Co$_3$Cu (space group P$\bar{6}$m2, #187), (0001) biaxial strain, ε$_∥$ = +1.6%, ε$_⊥$ = 0 by PET-OMat-S (machine-learned potential) → energy relative to the unstrained structure 7.217 meV per atom, direction-averaged in-plane stress σ$_{ip}$ (positive for tension) 6.281 GPa
MgPbSSe (space group P$\bar{6}$m2, #187), +0.8% (0001) biaxial strain by DFT (LDA) → energy relative to the unstrained structure 0.833 meV per atom, direction-averaged in-plane stress σ$_{ip}$ (positive for tension) 0.877 GPa
Cs$_2$NiBrCl$_5$ (space group I4mm, #107), +2.4% (001) biaxial strain by DFT (PBEsol) → energy relative to the unstrained structure 1.637 meV per atom, direction-averaged in-plane stress σ$_{ip}$ (positive for tension) 0.427 GPa
NaCl-type stannous telluride, +1% [111] uniaxial strain by PET-OMat-S (machine-learned potential) → energy relative to the unstrained structure 0.311 meV per atom, σ$_{uniaxial}$ (tensile > 0) 0.301 GPa
TlInB$_2$O$_6$ (space group R$\bar{3}$, #148), (11$\bar{2}$0) biaxial strain, ε$_∥$ = -3%, ε$_⊥$ = 0 by DFT (r2SCAN) (remark: doubtful) → energy relative to the unstrained structure 24.34 meV per atom
silicon(IV) oxide (SiO$_2$) (space group Ia$\bar{3}$d, #230), -0.75% (111) biaxial strain by non-SCC DFTB (tight binding) → energy relative to the unstrained structure 0.767 meV per atom, direction-averaged in-plane stress σ$_{ip}$ (positive for tension) -0.977 GPa
Nb$_4$Ir$_4$Ga$_2$BiSb (space group I$\bar{4}$, #82), +6.75% shear deformation between [110] and [001] by CHGNet 0.3.0 (machine-learned potential) → energy relative to the unstrained structure 4.395 meV per atom, shearing stress (τ) 1.039 GPa
ordered ZnS$_{0.6}$Se$_{0.4}$ (space group R3m, #160), uniaxial [0001] strain of -2.25%, laterally clamped by MACE-MPA-0+D3(BJ) (machine-learned potential) → energy relative to the unstrained structure 4.501 meV per atom, σ$_{uniaxial}$ (tensile > 0) -3.123 GPa